Simulation summary

* bare AlN(10-10), C atom (in C2H6Al; bonded to 3 H and Al) of reacted AlMe3 (split into C2H6Al (on Al and N) and CH3 (on Al)), coverage 1.08 per nm²: r2SCAN ΔSCF on r2SCAN+rVV10 geometries (remark: not checked against measurements; other products may be lower) chemical shift of the carbon 1s binding energy relative to carbon bound to 3 H and Al in vapour-phase trimethylaluminium -0.80 eV, ΔBE_initial(C 1s) vs. C bonded to 3 H and Al in AlMe3(g) 0.40 eV, final-state (screening) part of the C 1s shift (relative to C bonded to 3 H and Al in gaseous AlMe3) -1.20 eV
* bare Si(100) in the p(2×2) buckled-dimer reconstruction, C atom (bonded to H, 2 C and Mg; one of 4 alike) of intact adsorbed MgCp2, 0.85 nm⁻² coverage: HSE06 ΔSCF on r2SCAN+rVV10 geometries (remark: not checked against measurements; partly dissociated, with a bond stretched by over 18%; less sure, as electrons probably drifted into a level that the hole pulls down) C 1s XPS chemical shift vs. C bonded to H, 2 C and Mg in gaseous Cp2Mg -0.07 eV
* amorphous SiO2 surface at a coverage of 4.1 F atoms per nm², C atom (in C4H12HfO4; bonded to 3 H and O; C-O 1.40 Å; one of 3 alike) of reacted Hf(OMe)4 (split into C3H9HfO3 (on O) and CH3O (on Si)), 0.69 nm⁻² coverage: PBEsol ΔSCF on r2SCAN+rVV10 geometries (remark: not checked against measurements; one small patch, and a learned potential made the glass; the surface is metastable, as it has a lower form; other products may be lower) C 1s core-level shift vs. C bonded to 3 H and O in gaseous hafnium tetramethoxide -0.10 eV
* bare W(110), C atom (in C8H24N4Ta; bonded to 3 H and N; C-N 1.47 Å; one of 6 alike) of reacted Ta(NMe2)5 (split into C8H24N4Ta (on W) and C2H6N (on W)), coverage 0.88 per nm²: PBEsol ΔSCF on r2SCAN+rVV10 geometries (remark: not checked against measurements; other products may be lower) C 1s binding energy plus the adsorbate-free surface's work function, minus the 1s binding energy of C bonded to 3 H and N in gas-phase Ta(NMe2)5 -0.35 eV
* bare Ir(111), C atom (bonded to 3 H and C) of intact adsorbed BuSH, coverage 0.98 per nm²: PBEsol ΔSCF on r2SCAN+rVV10 geometries (remark: not checked against measurements) core-level C 1s binding-energy shift (relative to C bonded to 3 H and C in gaseous BuSH, after adding the adsorbate-free surface's work function) -0.89 eV
* bare Ru(0001), C atom (in C9H9O3Ru; bonded to 2 H and C, and to Ru of the surface) of the adsorbed product of the step Ru(dmbd)(CO)3 → C9H9O3Ru* + H* (Ru(dmbd)(CO)3 dissociates at a C-H bond of one of the diene's methyls; dmbd = 2,3-dimethylbutadiene), coverage 0.99 per nm²: r2SCAN ΔSCF on r2SCAN+rVV10 geometries (remark: not checked against measurements; the product may have lower forms) core-level C 1s binding-energy shift (relative to C bonded to 2 H, C and Ru in gaseous Ru(dmbd)(CO)3, after adding the adsorbate-free surface's work function) -1.22 eV, initial-state part of the C 1s shift (relative to C bonded to 2 H, C and Ru in gaseous Ru(dmbd)(CO)3, after adding the adsorbate-free surface's work function) 0.88 eV, final-state (screening) part of the C 1s shift (relative to C bonded to 2 H, C and Ru in gaseous Ru(dmbd)(CO)3, after adding the adsorbate-free surface's work function) -2.10 eV
* α-Al2O3 (R-3c), C on the Al site neighboring F on the O site, charge +2, atom: C with 3 O at 1.30 to 1.31 Å, part of the defect: r2SCAN ΔSCF (remark: such values missed their lab check; less sure, as charge may have moved towards the hole) C 1s core-level binding energy shift relative to substitutional C on the Al site in charge state +1 0.37 eV, C 1s XPS shift due to final-state effects (referenced to carbon substituting for aluminum in the +1 charge state) 0.04 eV
* clean (100) surface of TiN, C atom (bonded to 3 H and C; one of 3 alike) of intact adsorbed AlEt3, 0.86 nm⁻² coverage: RPBE ΔSCF on r2SCAN+rVV10 geometries (remark: not checked against measurements; the hole is probably overscreened in this small cell) core-level C 1s binding-energy shift (relative to C bonded to 3 H and C in gaseous AlEt3, after adding the adsorbate-free surface's work function) -2.06 eV
* bare CoSi2(111), ending in a Si-Co-Si trilayer, C atom (in CH3; bonded to 3 H, and to Si of the surface; one of 2 alike) of reacted AlMe3 (split into CH3Al (on Co and Si) and 2 × CH3 (on Si)), coverage 0.91 per nm²: r2SCAN ΔSCF on r2SCAN+rVV10 geometries (remark: not checked against measurements; other products may be lower) shift in C 1s binding energy from that of C bonded to 3 H and Al in gaseous trimethylaluminum (TMA), after adding the surface's pre-adsorption work function -0.83 eV, initial-state part of the C 1s shift (relative to C bonded to 3 H and Al in gaseous AlMe3, after adding the adsorbate-free surface's work function) 1.72 eV, final-state (screening) part of the C 1s shift (relative to C bonded to 3 H and Al in gaseous AlMe3, after adding the adsorbate-free surface's work function) -2.55 eV
* Mo(110), with half a layer of O in threefold hollows (2×1), C atom (bonded to N and 2 C; one of 2 alike) of intact adsorbed benzotriazole, coverage 0.89 per nm²: PBEsol ΔSCF on r2SCAN+rVV10 geometries (remark: not checked against measurements) core-level C 1s binding-energy shift (relative to C bonded to N and 2 C in gaseous benzotriazole, 1.38, 1.40 and 1.41 Å from its heavy neighbours, after adding the adsorbate-free surface's work function) -0.41 eV
* bare monoclinic HfO2(-111), C atom (bonded to 3 H and C; one of 2 alike) of intact adsorbed Ru(EtCp)2, coverage 0.76 per nm²: r2SCAN ΔSCF on r2SCAN+rVV10 geometries (remark: not checked against measurements) core-level C 1s binding-energy shift (relative to C bonded to 3 H and C in gaseous Ru(EtCp)2) 0.03 eV, initial-state part of the C 1s shift (relative to C bonded to 3 H and C in gaseous Ru(EtCp)2) 0.87 eV, final-state (screening) part of the C 1s shift (relative to C bonded to 3 H and C in gaseous Ru(EtCp)2) -0.84 eV
* beta-Si3N4, C on the N site neighboring the H interstitial, charge 0, on the N site with 3 Si at 1.73 to 1.74 Å, atom: C with 1 H at 1.11 Å and 3 Si at 1.82 Å, part of the defect: PBEsol ΔSCF on r2SCAN geometries (remark: such values missed their lab check) C 1s core-level binding energy shift relative to substitutional C on the Si site in charge state 0 -6.03 eV
* SiO2 on the polar faces of 4H-SiC, C atom (bonded to 1 N at 1.54 Å and 3 Si at 1.90 to 1.94 Å; bonded to the added N; 3.7 Å into the 4H-SiC from the interface at the Si face (0001) of 4H-SiC) at a C vacancy with 3 N in place of 3 Si beside it (charge -3; 3.8 Å into the 4H-SiC from the interface at the Si face (0001) of 4H-SiC) in a stack: r2SCAN ΔSCF on HSE06 geometries (remark: atoms' shifts narrowly missed their lab check; one small model of the interface; includes a wider rearrangement of the stack; atoms move off their sites) C 1s CLS vs. the mean BE inside defect-free 4H-SiC 0.28 eV
* bare amorphous InGaZnO4, C atom (in C5HF6O2; bonded to 3 F and C; one of 2 alike) of reacted hexafluoroacetylacetone (enol) (split into C5HF6O2 (on In and Zn) and H (on O)), coverage 0.86 per nm²: PBEsol ΔSCF on r2SCAN+rVV10 geometries (remark: not checked against measurements; one small patch, and a learned potential made the glass; other products may be lower; less sure, as electrons probably drifted into a level that the hole pulls down) C 1s BE shift relative to the C site in gaseous H(hfac) with bonds to 3 F and C and heavy-atom neighbors at 1.32, 1.34, 1.35 and 1.54 Å -0.75 eV